With r2SCAN, we obtain for SrLa2S2F4 in I4/mmm a ρ of 5.15 g cm⁻³, an E_hull (compound itself excluded from the hull) of 1 meV per atom and an atomization energy per atom of 5.84 eV per atom.

With PBE, we obtain for the technetium aluminum silicide Tc₂AlSi₂ in No. 139 a ρ of 6.89 g cm⁻³, an E_hull (compound itself excluded from the hull) of -3 meV per atom, an atomization energy per atom of 5.85 eV per atom and a DOS at the Fermi level of 0.85 per eV per atom.

Calculations on the calcium magnesium molybdenum oxide CaMgMo₂O₈ in No. 164 with r2SCAN yield a ρ of 3.58 g cm⁻³, an E_hull (compound itself excluded from the hull) of 68 meV per atom and an atomization energy per atom of 5.70 eV per atom.

Calculations on Ag₂SeI₆ in No. 12 with r²SCAN+rVV10 yield a ρ of 5.42 g cm⁻³, an E_hull (compound itself excluded from the hull) of 70 meV per atom and an atomization energy per atom of 2.00 eV per atom.

With r²SCAN+rVV10, we obtain for Ba(BH₄)Br in No. 160 a ρ of 3.57 g cm⁻³, an E_hull (compound itself excluded from the hull) of 3 meV per atom and an atomization energy per atom of 3.68 eV per atom.

Calculations on CrSBr in No. 131 with r²SCAN+rVV10 yield a ρ of 4.27 g cm⁻³, an E_hull (compound itself excluded from the hull) of 26 meV per atom and an atomization energy per atom of 3.81 eV per atom. Experimentally, CrSBr (Pmmn) has a density of 4.099 g/cm³ (single crystal, 294 K, X-ray density, single-crystal X-ray diffraction).

With r2SCAN, we obtain for LiCaBO₃ in No. 176 a ρ of 2.57 g cm⁻³, an E_hull (compound itself excluded from the hull) of 33 meV per atom and an atomization energy per atom of 5.90 eV per atom.

With r2SCAN, we obtain for intermetallic Sc₂PdPt in No. 38 a ρ of 8.75 g cm⁻³, an E_hull (compound itself excluded from the hull) of 44 meV per atom, an atomization energy per atom of 5.55 eV per atom and a DOS at the Fermi level of 0.66 per eV per atom.

Calculations on SrPd2H3 in Immm with PBEsol yield a ρ of 7.27 g cm⁻³ and a DOS at the Fermi level of 0.14 per eV per atom.

Calculations on the sodium palladium silicide NaPd₃Si₂ in No. 74 with PBEsol yield a ρ of 6.80 g cm⁻³ and a DOS at the Fermi level of 0.23 per eV per atom. In experiments on NaPd3Si2 (orthorhombic, Imm2), the density is 6.68 g/cm³ (directly measured, not X-ray density).

Calculations on RhVO4 in I41md with r2SCAN yield a ρ of 5.96 g cm⁻³, an E_hull (compound itself excluded from the hull) of 18 meV per atom and an atomization energy per atom of 5.41 eV per atom.

Calculations on Rb2TiF6 in P-3m1 with r2SCAN yield a ρ of 3.84 g cm⁻³, an E_hull (compound itself excluded from the hull) of -56 meV per atom and an atomization energy per atom of 4.81 eV per atom. Experimentally, it has a density of 3.6 g/cm³.